[r2SCAN meta-GGA] Pd₁₃Ge₂ (space group P1̄), (12̄1) surface, terminated by Pd₁₃Ge₂ over Pd₁₃Ge₂: direction-averaged surface stress (tensile positive) = 2.7 N/m
[r²SCAN+rVV10 with HSE06 band edges] ordered MgTe₀.₅Se₀.₅ (space group I4̄2d), Al atom occupying a Mg lattice site, in the growth that favours it most (remark: further charges may be stable): formation energy ΔE_f with the Fermi level at the center of the bandgap = 0.03 eV
[r²SCAN+rVV10] MnF₅ (space group P2₁): saturation magnetisation μ_0M_s = 0.32 T
[PBE0] cassiterite (SnO₂), Al–Ga defect pair (Al_Sn–Ga_Sn) (remark: the host may rearrange around Al_Sn–Ga_Sn(0)): metastable acceptor ionization energy (0/1-) = 1.16 eV
[r²SCAN+U] ZnVP₂O₇ (space group P2₁/c), (110) surface, terminated by O over O and ZnVO₅: on-site magnetic moment μ of the outermost V atoms = 2.25 μB
[r²SCAN with HSE06 band edges] Cu₂Ga₂SeS₃ (space group C2), vacancy on the Se sublattice, in the growth that favours it most: formation energy ΔE_f with the Fermi level at the center of the bandgap = 1.78 eV
[r2SCAN meta-GGA] Y₄Zr₃O₁₂ (space group P1̄), (011̄) surface, terminated by O over O, O, O and O: surface energy per unit area = 1.05 J/m2
[HSE06 hybrid DFT] monoclinic HfO2 (space group P21/c), Si on Hf's site next to interstitial F (remark: Si_Hf–F_i(+2) can rearrange into a lower defect; the host may rearrange around Si_Hf–F_i(0); Si_Hf–F_i can rearrange into a lower defect; the host may rearrange around Si_Hf–F_i(+2)): E(2+/0) - E_VBM = 0.32 eV, E_CBM - E(2+/0) = 5.37 eV
[r²SCAN+rVV10] C₃H₄KN₇O (space group P2₁): enthalpy of formation = -0.26 eV per atom
[r2SCAN meta-GGA] KCrP₂S₇ (space group C2), (001) surface, terminated by half a layer of K over S: surface energy per unit area = 0.12 J/m2
[HSE06 hybrid DFT] Ba2TeSe2 (space group I4/mmm), interstitial H (remark: further charges may be stable): E(1+/1-) - E_VBM = 1.33 eV, E_CBM - E(1+/1-) = 0.64 eV
[r²SCAN+rVV10 with HSE06 band edges] Al4Sb3As (space group P-43m), As vacancy, in the growth that favours it most (remark: further charges may be stable): formation energy (charge +3, Fermi level at VBM) = 2.53 eV, formation energy (charge +2, Fermi level at VBM) = 2.71 eV, formation energy (charge +1, Fermi level at VBM) = 2.55 eV, formation energy (charge 0, Fermi level at VBM) = 3.30 eV, formation energy (charge -1, Fermi level at VBM) = 3.93 eV, formation energy (charge -2, Fermi level at VBM) = 5.44 eV
[r2SCAN meta-GGA] Sr₈Cu₃In₄N₅ (space group Immm), (001) surface, terminated by CuN (out of CuIn₂N) over 2 Sr: work function = 3.90 eV
[DD-RSH-CAM] Tb₂Ti₂O₅S₂ (space group I4/mmm), vacancy on the O sublattice, site 8g at 0 0.5 0.1 (remark: further charges may be stable; 4f levels left out): E(2+/1+) - E_VBM = 1.57 eV, E_CBM - E(2+/1+) = 1.04 eV, E(1+/0) - E_VBM = 2.14 eV, donor ionization energy (1+/0) = 0.47 eV
[r2SCAN meta-GGA] Ba₂InRuO₆ (space group P3̄m1): total magnetic moment per atom = 0.00 μB per atom
[r2SCAN meta-GGA] MgCuAl2 (space group Cmcm), (001) surface, ending in half a plane of MgCu over Al: direction-averaged surface stress (tensile positive) = 1.4 N/m
[r²SCAN+rVV10 with HSE06 band edges] InAl₂Sb₃ (space group Cc), Mg atom occupying an In lattice site, in the growth that favours it most: formation energy (charge 0, Fermi level at VBM) = 0.86 eV, formation energy (charge -1, Fermi level at VBM) = 0.89 eV
[r2SCAN meta-GGA] ScCoC2 (space group P4/nmm), (100) surface, ending in ScCoC2 over ScCoC2: direction-averaged surface stress (tensile positive) = 1.8 N/m
[r2SCAN meta-GGA] Mg₄Pt₃Au (space group P4/mmm), (100) surface, terminated by half a layer of Mg over Pt₃Au: surface energy per unit area = 1.70 J/m2
[r²SCAN with HSE06 band edges] CaGeSiO₅ (space group C2/c), Al atom occupying a Si lattice site (remark: further charges may be stable): ZPL energy for electron capture by the 0 charge state = 4.31 eV, relaxation energy for electron capture in charge state 0 = 1.40 eV, mean phonon energy of the q → q − 1 electron-capture transition with q = 0 = 64 meV, lower-bound estimate of the Huang–Rhys parameter S for electron trapping in charge state 0 = 21.8, classical nonradiative multiphonon (NMP) barrier for electron capture in charge state 0 = 1.52 eV, PL peak position for radiative electron capture by the 0 charge state = 2.91 eV
[r²SCAN+rVV10 with HSE06 band edges] Sr₂Si₂Se₅ (space group P2₁/c), Sb atom occupying a Se lattice site, site 4e at 0.09 0.08 0.94, in the growth that favours it most: formation energy ΔE_f with the Fermi level at the center of the bandgap = 1.23 eV
[r2SCAN meta-GGA] YAgW₂O₈ (space group C2/m), (111̄) surface, terminated by half a layer of O over half a layer of O and Ag: outward shift δz of outer O atoms with respect to mid-slab = 0.17 Å
[r2SCAN meta-GGA] NaCuZr₂F₁₁ (space group P1̄), (011) surface, terminated by half a layer of F over 2 F: energy of filled surface states above the top of the valence band = 0.14 eV, empty surface state depth below E_C = 0.28 eV, direction-averaged surface stress (tensile positive) = 0.2 N/m
[r2SCAN meta-GGA] MnN (space group F4̄3m), (110) surface, terminated by MnN over MnN: direction-averaged surface stress (tensile positive) = 0.9 N/m